DFT results

CuAgSi2N2O2 [Pm]; MACE-MPA-0 (machine-learned potential); shear modulus (Hill average): 51.61 GPa; Young's modulus (Hill average): 136.4 GPa; Poisson's ratio (Hill average): 0.322; longitudinal speed of sound in a polycrystal: 6.683 km/s; transverse speed of sound in a polycrystal: 3.424 km/s; elastic Debye temperature: 478.8 K
Al3PAsSb [C2221], at 1.5 GPa; r²SCAN (remark: without LO-TO splitting); top optical phonon: 431 cm-1
V5Fe3 [Cmmm]; r²SCAN (remark: doubtful); computed band gap: 0.00 eV
Rb2CaBrClI2 [Immm]; HSE06; density: 3.338 g/cm³; mean distance to the nearest neighbour: 3.132 Å; lattice constant a: 5.374 Å; lattice constant b: 5.696 Å; lattice constant c: 18.85 Å; mean distance from Cl to its 2 nearest neighbours: 2.687 Å
wurtzite ZnSe [P63mc], +2% biaxial strain in the (11-20) plane; Stillinger-Weber (force field); energy relative to the unstrained cell: 5.957 meV/atom; mean in-plane stress, positive in tension: 2.101 GPa
L21 TiFe2Ga; MS2; energy of formation: -0.40 eV/atom
MoBr6 [P-31m], at 4.5 GPa; rVV10; lowest optical phonon at the zone centre (negative if imaginary): 65.37 cm⁻¹
Ta2AlC [R3m]; r²SCAN; phonon-limited resistivity at 300 K: 13.6 μΩ cm; vs experimental value: Ta2AlC (P63/mmc): resistivity = 23 μΩ cm (273 K)
V3Mo5 [P4/mmm], at 12 GPa; HSE12s+SOC; computed band gap: 0.00 eV
Y3B2 [R-3m]; optB88-vdW; energy of formation: 0.04 eV/atom
ZrAgGa [F-43m]; vdW-DF-cx; volume: 20.1 Å³/atom
ordered Sn0.5Ge0.25Si0.25 [Pmm2], +1.5% biaxial strain in the (001) plane, other dimensions held; r²SCAN; density of states within about 0.2 eV of the Fermi level: 0.041 states/eV per atom; energy relative to the unstrained cell: 4.978 meV/atom; mean in-plane stress, positive in tension: 1.843 GPa
ordered Hf0.5Zr0.5TiNbN3 [Amm2]; r²SCAN; density of states within about 0.4 eV of the Fermi level: 0.401 states/eV per atom; highest zone-centre vibration of the computed cell: 641.2 cm⁻¹
Fr2KYBr6 [Fm-3m]; PBEsol; lowest optical phonon at the zone centre (negative if imaginary): -26.92 cm⁻¹; mean electronic relative permittivity: 3.030; long-wavelength refractive index (mean over directions): 1.741; birefringence (extraordinary less ordinary index): 0.000
Ga3AlN2Sb2 [Cm]; HSE06; computed band gap: 0.00 eV
zinc-blende AlP [F-43m], -1.5% biaxial strain in the (111) plane; PBEsol; lowest optical phonon at the zone centre (negative if imaginary): 442.8 cm⁻¹; mean electronic relative permittivity: 8.293; mean lattice thermal conductivity at 300 K: 84.38 W/(m K); lattice thermal conductivity across the c axis at 300 K: 84.01 W/(m K); lattice thermal conductivity along the c axis at 300 K: 85.14 W/(m K); mean lattice thermal conductivity at 300 K with a single isotope of each element: 84.38 W/(m K); vs experimental value: unstrained AlP (F-43m): thermal conductivity = 0.9 W/(cm K), or 90 W/(m K) (300 K); unstrained AlP (cubic, F-43m): electronic permittivity = 7.6; unstrained AlP (zincblende, F-43m): thermal conductivity = 90 W/(m K) (298 K)
Na2CdSTe [P3m1], +2.25% shear strain between [1-100] and [0001]; DD-r²SCANH; computed band gap: 2.81 eV
Y3Ir2CuAl3 [P-62m]; r²SCAN+rVV10; volume: 18.7 Å³/atom
NbNi5 [F-43m]; OFR2; energy of formation: -0.21 eV/atom
Rb2TeBr3Cl3 [Cm]; BLYP; energy of formation: -1.21 eV/atom
Se4O9 [R-3], -3% biaxial strain in the (0001) plane; rVV10; computed smallest direct gap: 1.521 eV
diiron silicide [P-3m1], +0.75% shear strain between [0001] and [11-20]; SCAN+rVV10 (remark: doubtful); net moment: 0.67 μB/atom
Hf3Rh [Fm-3m]; PBEsol (remark: without LO-TO splitting); top optical phonon: 130 cm-1
ordered CuGa0.5Al0.5Se2 [I-4], +1.8% shear strain between [110] and [001]; HSE06; computed smallest direct gap: 1.775 eV; energy relative to the unstrained cell: 0.935 meV/atom; shear stress: 0.755 GPa